First-principles data

Ba5Sr4Mg in P4/mmm by SevenNet-l3i5 (machine-learned potential) => mean atomic volume 57.4 Å3/atom
Sr₂Fe₃O₃Se₂ in Pbam, As_Se, 1 out of 8 by r2SCAN => D(E) averaged from about 0.4 eV below to about 0.4 eV above EF 0.230 states/eV per atom, spin polarization ratio near the Fermi energy -75.36 %, net spin magnetisation per cell 48.99 Bohr magnetons, maximum spin magnetic moment on a single atom 3.550 Bohr magnetons
ordered Sn₀.₂₅Ge₁.₇₅Te in Cm by rVV10 => mean Sn–neighbor distance (4 nearest neighbors) 2.681 Å, mean Ge–neighbor distance (4 nearest neighbors) 2.611 Å
Hf₂Nb₃C₂N₃ in C2/m, (100)-oriented surface, 18.4 Å slab by HSE06 (remark: doubtful: it includes the strain energy of another functional's geometry) => surface energy per unit area 3.78 J m⁻²
CaCoF₄ in I4₁/a, (001)-oriented surface, 8.2 Å slab by HSEsol => maximum spin magnetic moment on a single atom 2.673 Bohr magnetons
FePtCu in Imm2, (100)-oriented surface, 4.0 Å slab by PBEsol+DMFT => max. long-lived d moment (PM state) 2.887 Bohr magnetons, largest instantaneous d-shell magnetic moment 2.991 Bohr magnetons
Zr₈Au in I4/mmm, (100)-oriented surface, 19.1 Å slab by LDA => electron work function 2.93 eV
Hf₅MoN₆ in P6̄2m by HSE06 => D(E) averaged from about 0.4 eV below to about 0.4 eV above EF 0.252 states/eV per atom
Hf3Cu2Al7 in C2/m, Mn substituting for Cu, 1 in 6 by BEEF-vdW => D(E) averaged from about 0.4 eV below to about 0.4 eV above EF 0.359 states/eV per atom
CuHfNS in R3̄m by r2SCAN+D3(BJ)-ATM => mh* (harmonic average over directions) 0.931 m0
MgZr₂As₂ in P4/mbm by PBEsol => bulk modulus 111 GPa
TaWCo₄ in P3̄m1, (101̄0)-oriented surface, 4.0 Å slab by PBEsol => D(E) averaged from about 0.2 eV below to about 0.2 eV above EF 1.280 states/eV per atom, spin polarization ratio near the Fermi energy -14.78 %, maximum spin magnetic moment on a single atom 0.919 Bohr magnetons